First-principles data

With DFT (PBE), we obtain for lanthanum oxytelluride (La2O2Te) (space group I4/mmm) a heat of formation of -3.04 eV per atom.
Calculations on Rb2Ca2AsSb (space group P4mm) (+1.5% biaxial strain in the (001) plane) with DFT (PBEsol) yield a unit-cell edge length a of 5.292 Å, a lattice constant c of 8.050 Å, a density of 3.299 g cm⁻³, a mean nearest-neighbour (NN) spacing of 3.200 Å, a shortest bond length from Ca to its first coordination sphere of 2.972 Å and a maximum first-shell Ca–neighbour separation r_max of 3.125 Å.
With DFT (PBE), we obtain for the vanadium manganese boride VMnB4 (space group Pmmm) a density of states N(E) averaged over approximately EF ± 0.4 eV of 0.416 states/eV per atom and a largest single-site spin moment (m_max) of 1.730 Bohr magnetons.
With Tersoff (force field), we obtain for GeSi5 (space group P3m1) (under biaxial strain of +2% in the (0001) plane, other dimensions fixed) an elastic strain energy of 11.46 meV per atom and an average in-plane stress (tensile positive) of 4.302 GPa.
With HSE03, we obtain for PbTiO2S (space group Amm2) (pressurized to 8 GPa) a calculated band gap of 1.43 eV.
With vdW-DF2, we obtain for ordered W0.5Mo0.5OS (space group P-6m2) a heat of formation of -1.45 eV per atom.
With DFT-LDA, we obtain for ordered Si1.5Ge0.5C (space group P3m1) (remark: doubtful: it includes the strain energy of another functional's geometry) a heat of formation of 0.14 eV per atom.
Calculations on NiAs2O6 (space group P-31m) with DFT (PBEsol) yield a bulk modulus of 172 GPa.